Relaxed structures from a DFT study of these cases:
- bulk polar (Pca21) Hf0.5Zr0.5O2; ordered alloy, stress-free
- bulk rock-salt TiC; stress-free
- a shorted capacitor of polar (Pca21) Hf0.5Zr0.5O2 (001) between Ti-ended TiC(111) electrodes; 8 cation planes thick, ordered alloy, rock-salt TiC strained to fit the film, abrupt single-domain model

They can include metastable forms, forms that only their symmetry keeps from distorting, and reference structures, such as a clean host or a free molecule. Many lattices were held, and may come from another functional. Learned potentials proposed many of the starting structures, and made any amorphous part.

A periodic stack of film and electrode (30 C, 24 Hf, 96 O, 40 Ti and 24 Zr atoms), relaxed in r2SCAN+rVV10 with its third lattice vector free:
214
Lattice="5.2453 0 0 0.0046 15.1053 0 -1.7022 4.2989 30.2275" pbc="T T T"
O 3.454 0.995 0.679
O 0.82 1.667 0.747
O 3.496 6.022 0.69
O 0.841 6.64 0.68
O 0.828 11.668 0.728
O 3.435 11.035 0.838
O 4.087 3.611 1.103
O 1.421 9.053 1.091
O 4.09 13.668 1.119
O 1.456 14.119 1.058
O 1.441 4.058 1.195
O 4.095 8.67 1.163
Hf 0.21 7.686 2.422
Hf 0.193 12.684 2.438
Zr 2.818 15.094 2.436
Hf 0.214 2.679 2.467
Zr 2.842 5.015 2.461
Zr 2.8 9.998 2.487
O 4.574 0.988 3.187
O 1.941 1.657 3.203
O 4.61 6.005 3.197
O 1.974 6.706 3.161
O 4.566 11.057 3.247
O 1.936 11.719 3.193
O 3.891 3.633 3.701
O 1.257 4.023 3.733
O 3.886 8.655 3.711
O 1.223 9.038 3.694
O 3.866 13.723 3.685
O 1.225 14.081 3.667
Zr 2.494 2.643 5.004
Hf -0.128 4.986 4.993
Zr 2.497 7.663 4.991
Hf -0.133 10.022 4.992
Zr 2.498 12.708 4.973
Hf -0.126 15.062 4.964
O 3.372 0.939 5.697
O 0.737 1.631 5.731
O 3.356 5.954 5.685
O 0.729 6.667 5.71
O 3.359 11.009 5.692
O 0.745 11.705 5.733
O 4.068 8.65 6.236
O 1.429 9.04 6.223
O 4.084 13.696 6.241
O 1.44 14.085 6.235
O 4.073 3.611 6.26
O 1.424 4.004 6.262
Hf 0.209 2.649 7.532
Zr 2.824 4.984 7.527
Hf 0.194 7.681 7.507
Zr 2.81 10.039 7.508
Hf 0.216 12.737 7.508
Zr 2.834 15.076 7.518
O 1.966 1.671 8.232
O 1.961 6.7 8.188
O 4.584 11.053 8.216
O 1.95 11.744 8.248
O 4.571 5.995 8.252
O 4.588 16.072 8.268
O 3.883 8.675 8.741
O 1.238 9.055 8.731
O 3.892 3.621 8.806
O 1.248 4.019 8.797
O 3.898 13.708 8.797
O 1.253 14.102 8.798
Zr 2.508 7.649 10.02
Hf -0.114 10.047 9.995
Zr 2.488 2.653 10.083
Hf -0.153 4.971 10.067
Zr 2.498 12.739 10.063
Hf -0.131 15.055 10.067
O 0.708 6.684 10.697
O 3.383 11.045 10.716
O 0.739 1.631 10.779
O 3.384 5.995 10.827
O 0.761 11.704 10.832
O 3.382 16.054 10.813
O 4.072 8.703 11.221
O 1.437 9.044 11.218
O 1.403 4.01 11.327
O 4.045 3.622 11.364
O 4.088 13.695 11.365
O 1.443 14.099 11.364
Hf 0.164 7.709 12.48
Zr 2.795 10.055 12.506
Hf 0.197 2.62 12.588
Hf 0.262 12.742 12.617
Zr 2.872 15.066 12.639
Zr 2.788 4.956 12.689
O 1.854 6.695 13.134
O -0.678 11.091 13.333
O 1.974 16.763 13.333
O 1.975 11.74 13.36
O -0.621 16.021 13.402
O 4.453 6.159 13.515
O 3.878 8.702 13.69
O 1.24 9.061 13.68
O 1.169 4.008 13.822
O 3.954 3.518 13.885
O 3.988 13.657 13.944
O 1.357 14.103 13.957
Zr 2.579 7.452 14.935
Hf -0.107 9.943 14.982
Zr 2.426 2.779 15.113
Hf -0.407 5.005 15.181
Zr 2.539 12.706 15.22
Hf -0.135 14.964 15.205
O 0.897 6.388 16.025
O 1.227 11.267 15.959
O 1.301 8.728 16.126
O 3.875 8.76 16.098
O 3.869 11.306 16.114
O 1.154 16.393 16.088
O 3.794 16.371 16.055
O 1.03 3.782 16.336
O 1.177 13.79 16.496
O 3.854 13.85 16.508
O 3.742 3.819 16.585
Zr 2.286 5.267 17.158
Zr 2.473 9.998 17.428
Hf -0.144 17.478 17.429
Hf -0.093 7.939 17.482
Hf 0.025 12.186 17.468
Zr 2.519 15.211 17.493
C 0.584 9.827 18.565
O 3.386 17.06 18.621
O 3.336 8.211 18.701
O 0.749 15.92 18.671
O 0.776 6.605 18.767
O 0.568 3.645 18.88
O 3.224 5.21 18.952
Ti 1.506 8.326 19.99
Ti -1.026 9.749 19.967
Ti 1.437 11.228 20.03
Ti 4.064 6.74 20.126
Ti 4.062 12.766 20.121
Ti 1.423 14.299 20.118
Ti -1.124 15.8 20.102
Ti 1.481 17.3 20.136
Ti -1.126 3.761 20.154
Ti 1.483 5.237 20.17
C 2.364 3.713 21.23
C -0.274 5.232 21.241
C 2.358 6.763 21.229
C -0.253 8.261 21.182
O 2.34 9.752 21.205
C -0.295 11.255 21.196
C 2.33 12.758 21.156
C -0.29 14.267 21.185
C 2.354 15.787 21.199
C -0.257 17.304 21.215
Ti 0.621 6.754 22.535
Ti 3.249 8.224 22.547
Ti 0.569 9.751 22.535
Ti 3.234 11.272 22.52
Ti 0.594 12.752 22.514
Ti 3.216 14.281 22.518
Ti 0.61 15.792 22.536
Ti 3.236 17.304 22.526
Ti 0.606 3.72 22.555
Ti 3.23 5.234 22.569
C -1.143 3.725 23.75
C 1.492 8.254 23.743
C -1.138 9.752 23.733
C 1.486 11.252 23.716
C -1.156 12.758 23.725
C 1.469 14.273 23.722
C -1.145 15.788 23.718
C 1.482 17.308 23.732
C 1.478 5.237 23.761
C -1.147 6.748 23.76
Ti 2.353 3.715 24.939
Ti 2.349 12.78 24.927
Ti -0.282 14.278 24.93
Ti 2.346 15.783 24.928
Ti -0.271 17.296 24.926
Ti -0.265 5.236 24.99
Ti 2.355 6.733 25.006
Ti -0.255 8.232 24.962
Ti 2.367 9.752 24.961
Ti -0.264 11.268 24.961
C 0.59 15.787 26.234
C 3.237 17.298 26.212
C 3.217 5.224 26.329
C 0.602 6.736 26.319
C 3.237 8.233 26.318
C 0.633 9.769 26.313
C 3.252 11.27 26.286
C 0.604 12.779 26.27
C 3.208 14.278 26.258
C 0.614 18.832 26.279
Ti 1.553 11.35 27.34
Ti -1.146 15.802 27.336
Ti 1.498 17.306 27.297
Ti -1.175 18.746 27.342
Ti 1.519 5.163 27.421
Ti 1.428 8.253 27.43
Ti -1.094 9.698 27.354
Ti -1.182 12.819 27.376
Ti 1.428 14.302 27.375
Ti -1.098 6.767 27.46
O -0.236 17.279 28.564
O -0.401 14.287 28.674
O 2.35 15.786 28.678
O 2.312 18.667 28.665
O -0.339 8.301 28.768
O 2.305 12.916 28.75
Hf 3.343 14.389 30.123
Hf 3.438 4.363 30.224
Zr 0.797 6.945 30.172
Hf 3.473 9.292 30.191
Zr 0.846 11.922 30.197
Zr 0.873 16.929 30.218
